Computed values

Compound	System	Functional	Remark	Result
non-crystalline In–Ga–Zn oxide with [In]:[Ga]:[Zn] = 1:4:1	O atom (bonded to 1 In and 2 Ga at 1.82 to 2.16 Å), defect-free, quenched sample 7	r²SCAN with semicore states	such values missed their lab check; a learned potential made the glass	¹⁷O C_Q 4.96 MHz
non-crystalline In–Ga–Zn oxide with [In]:[Ga]:[Zn] = 3:1:1	O atom (bonded to 3 In and 1 Zn at 2.01 to 2.18 Å), defect-free, quenched sample 6	r²SCAN with semicore states	such values missed their lab check; a learned potential made the glass	¹⁷O C_Q -1.86 MHz
amorphous Ga-Zn oxide (Ga:Zn = 1:2)	O atom (bonded to 1 Ga and 2 Zn at 1.81 to 1.94 Å), defect-free, quenched sample 3	r²SCAN with semicore states	such values missed their lab check; a learned potential made the glass	¹⁷O C_Q 4.66 MHz
amorphous InGaO_x (In/Ga = 2/1)	O atom (bonded to 1 In and 2 Ga; 2.68 Å from the defect) at interstitial H (charge -1; as H on metal; nearest metals Ga at 1.6 Å, In at 2.3 Å, In at 2.9 Å, In at 3.5 Å and In at 3.6 Å)	HSE06 on r²SCAN geometries	such values missed their lab check; a learned potential made the glass; usually not the lowest form at this charge; includes a lasting rearrangement of the glass	¹⁷O C_Q 4.94 MHz
amorphous InZnO_x (In/Zn = 1/5)	O atom (neighbours Zn at 1.90 Å (which has 4 O), Zn at 1.92 Å (4 O), Zn at 2.00 Å (3 O), Zn at 2.00 Å (4 O); 2.61 Å from the defect) at an O vacancy (charge 0; the missing O was bonded to 4 Zn; nearest metals Zn at 1.6 Å, Zn at 1.7 Å, Zn at 1.8 Å, Zn at 2.5 Å and In at 3.0 Å)	HSE06 on r²SCAN geometries	such values missed their lab check; a learned potential made the glass; it may ionize in a larger cell	¹⁷O C_Q -1.36 MHz; η (EFG) 0.81
In₂O₃ (amorphous)	O atom (bonded to 4 In; 2.66 Å from the defect) at an O vacancy with one H 2.8 Å away (charge -1; as H on metal; the missing O was bonded to 4 In; the metals nearest to the vacant site are In at 1.8 Å, In at 2.1 Å, In at 2.1 Å, In at 2.6 Å and In at 3.7 Å)	r2SCAN	such values missed their lab check; a learned potential made the glass; it may ionize in a larger cell; metals trap two of the electrons, and in HSE06 such forms are almost never as stable as charge +1	¹⁷O C_Q 2.79 MHz; η (EFG) 0.57
amorphous In-Ga-Zn oxide (In:Ga:Zn = 1:2:1)	O atom (bonded to 1 Ga and 3 Zn; 3.76 Å from the defect) at interstitial H (charge -1; as H on metal; nearest metals Ga at 1.6 Å, Zn at 2.1 Å, In at 2.8 Å, Zn at 3.0 Å and Zn at 3.2 Å)	HSE06 on r²SCAN geometries	such values missed their lab check; a learned potential made the glass; usually not the lowest form at this charge	¹⁷O C_Q 2.25 MHz
non-crystalline InGaZnO₄ formed by cooling at 270 kelvin per picosecond	O atom (bonded to 2 In and 2 Zn; 2.72 Å from the defect) at an O vacancy with one H 4.0 Å away (charge +1; as H on metal; the missing O was bonded to 1 In and 2 Zn; the metals nearest to the vacant site are Zn at 1.8 Å, In at 2.2 Å, Zn at 2.3 Å, In at 2.8 Å and Ga at 3.1 Å)	r2SCAN	such values missed their lab check; a learned potential made the glass; includes a lasting rearrangement of the glass; the sign means little, as η is near 1	¹⁷O C_Q -2.27 MHz; η (EFG) 0.93
amorphous InGaO_x (In/Ga = 1/2)	O atom (bonded to 2 In and 2 Ga; 2.89 Å from the defect) at interstitial H (charge +1; as a hydroxyl; nearest metals Ga at 2.3 Å, In at 2.4 Å, In at 2.6 Å, Ga at 2.7 Å and In at 2.9 Å)	LAK on r²SCAN geometries	such values missed their lab check; a learned potential made the glass	¹⁷O C_Q 2.12 MHz
non-crystalline In–Ga–Zn oxide with [In]:[Ga]:[Zn] = 1:3:6	O atom (bonded to 1 In, 1 Ga and 1 Zn; 3.67 Å from the defect) at an O vacancy (charge +2; the missing O was bonded to 3 In and 1 Zn; nearest metals Zn at 2.4 Å, In at 2.4 Å, In at 2.5 Å, In at 2.7 Å and In at 2.9 Å)	HSE06 on r²SCAN geometries	such values missed their lab check; a learned potential made the glass; includes a lasting rearrangement of the glass	¹⁷O C_Q 5.16 MHz
amorphous InZnO_x (In/Zn = 5/1)	O atom (neighbours In at 2.10 Å (which has 5 O), In at 2.14 Å (5 O), In at 2.19 Å (5 O); 3.18 Å from the defect) at an O vacancy (charge +2; the missing O was bonded to 3 In; nearest metals In at 2.3 Å, In at 2.5 Å, In at 3.2 Å, In at 3.6 Å and In at 3.7 Å)	LAK on r²SCAN geometries	such values missed their lab check; a learned potential made the glass; includes a lasting rearrangement of the glass; the sign means little, as η is near 1	¹⁷O C_Q -3.94 MHz; η (EFG) 0.94
amorphous InZnO_x (In/Zn = 1/2)	O atom (bonded to 2 In and 2 Zn at 1.99 to 2.11 Å), defect-free, quenched sample 6	LAK on r²SCAN geometries	such values missed their lab check; a learned potential made the glass; the sign means little, as η is near 1	¹⁷O C_Q 2.46 MHz
non-crystalline In–Ga–Zn oxide with [In]:[Ga]:[Zn] = 5:1:6	O atom (bonded to 1 In and 3 Zn; 3.78 Å from the defect) at an O vacancy holding one H (charge +1; as H on metal; the missing O was bonded to 4 Zn; nearest metals Zn at 1.9 Å, Zn at 1.9 Å, Zn at 1.9 Å, Zn at 2.2 Å and Ga at 3.4 Å)	r2SCAN	such values missed their lab check; a learned potential made the glass	¹⁷O C_Q -2.84 MHz; η (EFG) 0.68
amorphous InZnO_x (In/Zn = 1/3)	O atom (bonded to 1 In and 3 Zn; 2.70 Å from the defect) at an O vacancy (charge +2; the missing O was bonded to 2 In and 2 Zn; nearest metals Zn at 2.3 Å, Zn at 2.4 Å, In at 2.5 Å, In at 2.6 Å and Zn at 2.9 Å)	LAK on r²SCAN geometries	such values missed their lab check; a learned potential made the glass	¹⁷O C_Q 1.81 MHz
amorphous GaZnO_x (Ga/Zn = 5/1)	O atom (bonded to 2 Ga and 1 Zn at 1.86 to 1.87 Å), defect-free, quenched sample 7	r²SCAN with semicore states	such values missed their lab check; a learned potential made the glass	¹⁷O C_Q 6.02 MHz
non-crystalline In–Ga–Zn oxide with [In]:[Ga]:[Zn] = 5:1:3	O atom (bonded to 4 In at 2.14 to 2.29 Å), defect-free, quenched sample 5	LAK on r²SCAN geometries	such values missed their lab check; a learned potential made the glass; the sign means little, as η is near 1	¹⁷O C_Q 3.54 MHz